First-principles data

At the DFT-PBEsol level, a neutral Si vacancy (site 2 of 3) in SiC in C2 (30-atom cell) shows a maximum host-atom displacement Δr_max of 0.286 angstrom.
At the DFT-PBEsol level, a neutral platinum interstitial in trigonal PtTe2 (platinum telluride) in P-3m1 (supercell size: 27 atoms) shows a maximum host-atom displacement Δr_max of 0.190 angstrom.
According to DFT-r2SCAN, the neutral hydrogen interstitial in rhombohedral BeZnSe2 (beryllium zinc selenide) in R3m (supercell size: 28 atoms) has a maximum host-atom displacement Δr_max of 0.123 angstrom.
According to rev-vdW-DF2, a neutral gold interstitial in trigonal Sc2AuGaTe5 (scandium gold gallium telluride) in P3m1 (supercell size: 36 atoms) has a maximum host-atom displacement Δr_max of 2.134 angstrom.